Computed values

| compound | space group | case | theory | remark | result |
|---|---|---|---|---|---|
| Cu (copper) | Fm-3m, No. 225 | unsupported Ø 0.48 nm nanowire with [111] axial orientation, made, 10 atoms per unit cell | PBEsol on rescaled r²SCAN geometries | partly reconstructed from the ideal cut | Fermi-level DOS per atom 0.255 states/(eV atom) |
| WC | P-6m2 | randomly placed H atoms on C sites, 5.9 per 100 lattice sites, or 12% of the C sites | DFT (PBEsol) | - | Fermi-level DOS per atom 0.27 states/(eV atom) |
| Rh (elemental rhodium) | Fm-3m, No. 225 | freestanding 2.2 nm thick membrane with (111) surface orientation, made, thickness of 10 atomic planes | RPBE on rescaled r²SCAN geometries | functionals differ widely on its moments | Fermi-level DOS per atom 1.55 states/(eV atom) |
| a-Ru80O20 | - | structure obtained by quenching the liquid | r²SCAN on PBEsol geometries | a learned potential made the glass | DOS(EF) 0.82 states/(eV atom) |
| Al5Mo | R-3c | randomly placed Mo atoms on Al sites, 6.2 per 100 lattice sites, or 8% of the Al sites | DFT (PBEsol) | - | Fermi-level DOS per atom 0.32 states/(eV atom) |
| TaC (tantalum(IV) carbide) | Fm-3m, No. 225 | randomly distributed substitutional Al on Ta sites, 2.9 defects per 100 lattice sites, i.e. 6% of the Ta sublattice | r²SCAN on PBEsol geometries | - | Fermi-level DOS per atom 0.26 states/(eV atom) |
| NiSi2 | Fm-3m | free-standing 0.45 nm thick (100) film, 3 atomic layers, both faces Si-terminated | RPBE on rescaled r²SCAN geometries | - | Fermi-level DOS per atom 0.556 states/(eV atom) |
| Ta (elemental tantalum) | Im-3m, No. 229 | freestanding 2.34 nm thick membrane with (110) surface orientation, made, thickness of 10 atomic planes | r2SCAN meta-GGA | - | Fermi-level DOS per atom 1.27 states/(eV atom) |
| Pt (platinum) | Fm-3m, No. 225 | unsupported Ø 1.95 nm nanowire with [110] axial orientation, made, 55 atoms per unit cell | DFT (PBEsol) | - | Fermi-level DOS per atom 1.97 states/(eV atom) |
| TiSi2 (titanium disilicide) | Fddd, No. 70 | oxygen atoms inserted at random interstitial positions, c = 6.2/100 per lattice site | r²SCAN on PBEsol geometries | the interstitials may not be on their most stable site | Fermi-level DOS per atom 0.30 states/(eV atom) |
| NiSi | Pnma | free-standing 0.77 nm thick (100) film, 12 atomic layers, both faces Si-terminated and cut 0.87 Å above the next Ni layer | r2SCAN meta-GGA | - | Fermi-level DOS per atom 0.434 states/(eV atom) |
| RhAl (rhodium aluminide) | Pm-3m, No. 221 | unsupported Ø 0.49 nm nanowire with [110] axial orientation, made, 6 atoms/cell, cell formula Al3Rh3 | PBEsol on rescaled r²SCAN geometries | - | N(EF) (with broadening, EF within the gap) 0.0512 states/(eV atom) |
| ScSi (scandium monosilicide) | Cmcm, No. 63 | random vacancies on the Sc sublattice, 6.2 defects per 100 lattice sites, i.e. 12% of the Sc sublattice | LDA on PBEsol geometries | - | Fermi-level DOS per atom 0.54 states/(eV atom) |
| Ru (elemental ruthenium) | P63/mmc, No. 194 | freestanding 2.99 nm thick membrane with (0001) surface orientation, made, thickness of 14 atomic planes | r2SCAN meta-GGA | - | Fermi-level DOS per atom 0.921 states/(eV atom) |
| CuAl2 (copper dialuminide) | I4/mcm, No. 140 | hydrogen atoms inserted at random interstitial positions, c = 11.9/100 per lattice site | r²SCAN on PBEsol geometries | - | Fermi-level DOS per atom 0.24 states/(eV atom) |
| CoSi2 | Fm-3m | free-standing 3.07 nm thick (111) film, 30 atomic layers, both faces Si-terminated and cut 0.77 Å above the next Co layer, with 8.2 O atoms/nm² adsorbed in an ordered layer on the top face | RPBE on rescaled r²SCAN geometries | - | N(EF) per atom of the conductor 0.412 states/(eV atom) |
| WSi2 (tungsten silicide) | I4/mmm, No. 139 | oxygen atoms inserted at random interstitial positions, c = 3.2/100 per lattice site | DFT (PBEsol) | - | Fermi-level DOS per atom 0.10 states/(eV atom) |
| MoSi2 | I4/mmm | free-standing 1.65 nm diameter [100] nanowire, 51 atoms per repeat, as Mo17Si34 | RPBE on rescaled r²SCAN geometries | functionals differ widely on its moments; its moments gain little, and may vanish with more k-points | Fermi-level DOS per atom 0.423 states/(eV atom) |
| NiAl | Pm-3m | free-standing 0.85 nm diameter [111] nanowire, 24 atoms per repeat, as Al12Ni12 | PBEsol on rescaled r²SCAN geometries | - | Fermi-level DOS per atom 0.523 states/(eV atom) |
| W | Im-3m | randomly placed interstitial O atoms, 6.0 per 100 lattice sites | LDA on PBEsol geometries | - | Fermi-level DOS per atom 0.49 states/(eV atom) |
| Al3Sc (scandium trialuminide) | Pm-3m, No. 221 | unsupported Ø 0.93 nm nanowire with [111] axial orientation, made, 28 atoms/cell, cell formula Al21Sc7 | r2SCAN meta-GGA | magnetic here, unlike the bulk, perhaps spuriously; another spin state competes | Fermi-level DOS per atom 0.459 states/(eV atom) |
| PtSi (platinum monosilicide) | Pnma, No. 62 | freestanding 1.08 nm thick membrane with (010) surface orientation, made, thickness of 6 atomic planes | PBEsol on rescaled r²SCAN geometries | - | Fermi-level DOS per atom 0.355 states/(eV atom) |
| NbSi2 (niobium disilicide) | P6222, No. 180 | random vacancies on the Nb sublattice, 5.8 defects per 100 lattice sites, i.e. 17% of the Nb sublattice | r²SCAN on PBEsol geometries | - | Fermi-level DOS per atom 0.29 states/(eV atom) |
| Au | Fm-3m | free-standing 0.41 nm thick (100) film, 2 atomic layers | RPBE on rescaled r²SCAN geometries | - | Fermi-level DOS per atom 0.350 states/(eV atom) |
| Os (osmium) | P63/mmc, No. 194 | unsupported Ø 0.87 nm nanowire with [10-10] axial orientation, made, 20 atoms per unit cell | r2SCAN meta-GGA | magnetic here, unlike the bulk, perhaps spuriously; functionals differ widely on its moments | Fermi-level DOS per atom 0.921 states/(eV atom) |
| Ir | Fm-3m | free-standing 0.39 nm thick (100) film, 2 atomic layers | PBEsol + non-self-consistent spin-orbit coupling on rescaled r²SCAN geometries | the relaxation wasn't fully converged; functionals differ widely on its moments | Fermi-level DOS per atom 1.81 states/(eV atom) |
| a-Ni3Si | - | structure obtained by quenching the liquid | DFT (PBEsol) | one sample is partly crystalline; a learned potential made the glass | DOS(EF) 0.72 states/(eV atom); energy above the Pm-3m crystal 0.143 eV/atom |
| TaP | I41md | free-standing 0.77 nm diameter [110] nanowire, 14 atoms per repeat, as Ta7P7 | PBEsol on rescaled r²SCAN geometries | partly reconstructed from the ideal cut | Fermi-level DOS per atom 0.589 states/(eV atom) |
| Co (cobalt metal) | Fm-3m, No. 225 | freestanding 1 nm thick membrane with (111) surface orientation, made, thickness of 5 atomic planes | RPBE on rescaled PBEsol geometries | a lower magnetic state may have been missed | Fermi-level DOS per atom 1.56 states/(eV atom) |
| Ni2Si | Pnma | free-standing 0.47 nm diameter [010] nanowire, 6 atoms per repeat, as Ni4Si2 | RPBE on rescaled r²SCAN geometries | - | Fermi-level DOS per atom 0.559 states/(eV atom) |
| a-Cu65P35 | - | structure obtained by quenching the liquid | LDA on PBEsol geometries | a learned potential made the glass | DOS(EF) 0.32 states/(eV atom) |
| RuAl (ruthenium monoaluminide) | Pm-3m, No. 221 | randomly distributed substitutional Cl on Ru sites, 2.8 defects per 100 lattice sites, i.e. 6% of the Ru sublattice | LDA on PBEsol geometries | - | Fermi-level DOS per atom 0.72 states/(eV atom) |